Calculated properties

When ordered NbS₀.₇₅Se₁.₂₅ (space group P3m1) (-2.4% axial strain in the [1-100] direction) is calculated with r2SCAN+D3(BJ), the density is 5.686 g/cm³, the mean distance to the nearest neighbour is 2.518 Å, the shortest distance from Se to its first shell of neighbours is 2.570 Å, the longest distance from Se to its first shell of neighbours is 2.609 Å and the mean transverse strain is 0.608 %.

When SnGe3SeTe3 (space group R3m) is calculated with HSE, the calculated smallest direct gap is 0.585 eV.